First-principles data

Formula	Method	Remark	Result
cubic vanadium dihydride (111) on top of rhombohedral titanium(III) oxide (0001)	r2SCAN+rVV10	-	work of separation 1.82 J/m²; shortest distance across 2.18 Å; contact potential 1.04 eV
P63/mmc Tb(0001) on R-3m Ba3Nb2O8(0001)	r2SCAN+rVV10	this method failed a lab check: work of separation	work of separation 1.69 J/m²
I-42d ZnSnP2(110) on I-42d CuInS2(110)	r2SCAN+rVV10	-	work of separation 1.64 J/m²; shortest distance across 2.23 Å; interface dipole -0.0362 eV
orthorhombic dinickel silicide (101) on top of hexagonal manganese telluride (0001)	r2SCAN+rVV10	this method failed a lab check: work of separation	work of separation 1.64 J/m²
cubic copper(100) on top of cubic copper tantalum sulfide (100)	r2SCAN+rVV10	this method failed a lab check: work of separation	work of separation 1.03 J/m²
P-3m1 Co2AlSi2(11-20) on Ia-3 La2O3(110)	r2SCAN+rVV10	this method failed a lab check: work of separation	work of separation 1.03 J/m²
tetragonal Cs2HgO2(001) on top of rhombohedral silver indium oxide (01-12)	r2SCAN+rVV10	-	work of separation 0.342 J/m²; shortest distance across 3.16 Å; interface dipole -2.15 eV
R-3m Bi(01-15) on Pnma LaAsTe(101)	r2SCAN+rVV10	this method failed a lab check: work of separation	work of separation 0.393 J/m²
Fm-3m Pt(111) on I4/mmm La2BiO2(101)	r2SCAN+rVV10	-	work of separation 2.21 J/m²; shortest distance across 2.60 Å; contact potential 2.63 eV
P63/mmc La(0001) on P63/mcm Zr5Al3C(10-11), fit 2	r2SCAN+rVV10	-	work of separation 2.48 J/m²; shortest distance across 2.55 Å; contact potential -0.444 eV
orthorhombic SrNbO3(010) on top of hexagonal ruthenium(10-10), fit 2	r2SCAN+rVV10	-	work of separation 3.65 J/m²; shortest distance across 2.17 Å; contact potential -3.01 eV
P63/mmc Mg(0001) on Pnma Ru2Si(100)	r2SCAN+rVV10	-	work of separation 3.35 J/m²; shortest distance across 2.61 Å; contact potential -0.620 eV
cubic trichromium silicide (100) on top of tetragonal Ca2ZnN2(001)	r2SCAN+rVV10	this method failed a lab check: work of separation	work of separation 2.26 J/m²
tetragonal zirconium silicate (100) on top of trigonal CaZn2P2(0001)	r2SCAN+rVV10	-	work of separation 0.527 J/m²; shortest distance across 2.06 Å; interface dipole -0.456 eV
Fm-3m Al(111) on P6/mmm YGa2(0001)	r2SCAN+rVV10	-	work of separation 2.35 J/m²; shortest distance across 2.89 Å; contact potential 0.280 eV
tetragonal actinium oxybromide (001) on top of monoclinic gallium oxide (100)	r2SCAN+rVV10	-	work of separation 0.292 J/m²; shortest distance across 3.00 Å; interface dipole -0.331 eV